According to r2SCAN meta-GGA, an O atom (neighbours Ga at 1.82 Å (which has 3 O), Zn at 1.94 Å (4 O), In at 2.07 Å (5 O); 2.84 Å from the defect) at an O vacancy (charge 0; the missing O was bonded to 2 In and 1 Ga; nearest metals In at 1.7 Å, Ga at 1.7 Å, In at 1.8 Å, Zn at 3.4 Å and In at 3.8 Å) in a-InGaZnO₄ (low density, 4.75 g/cc) (remark: not checked against measurements; a learned potential made the glass; with the core hole its sign may differ) has an initial-state O 1s core-level binding energy shift relative to the O average in the defect-free film of 0.08 eV and an O 1s binding energy shift in the initial-state approximation, relative to the same atom without the defect of 0.22 eV.
At the r2SCAN meta-GGA level, an O atom (bonded to 1 In, 1 Ga and 1 Zn; 3.92 Å from the defect) at interstitial H (charge -1; as a hydroxyl; nearest metals Zn at 2.3 Å, Zn at 2.3 Å, Zn at 2.5 Å, In at 2.7 Å and In at 3.1 Å) in amorphous indium gallium zinc oxide with an atomic ratio of In:Ga:Zn = 4:2:3 (remark: not checked against measurements; a learned potential made the glass; it may ionize in a larger cell; metals trap two of the electrons, and in HSE06 such forms are almost never as stable as charge +1; without the cell's charged background, about 0.2 eV higher per unit of positive charge; with the core hole its sign may differ) shows an initial-state O 1s core-level binding energy shift relative to the O average in the defect-free film of -0.58 eV and an O 1s binding energy shift in the initial-state approximation, relative to the same atom without the defect of -0.23 eV.